An H atom (neighbours Ga at 1.55 Å (which has 4 O); nearest O at 2.57 and 2.61 Å) at interstitial H (charge -1; as H on metal; nearest metals Ga at 1.5 Å, Zn at 2.7 Å, Ga at 2.8 Å, Ga at 3.0 Å and In at 3.0 Å) in a-InGaZnO4 (low density, 5.24 g/cc) was studied in DFT (r2SCAN) (remark: such values missed their lab check, which had only other elements; a learned potential made the glass; usually not the lowest form at this charge), where its ²H quadrupole coupling C_Q (eQV_zz/h) equals 0.076 MHz and its EFG asymmetry parameter η equals 0.08.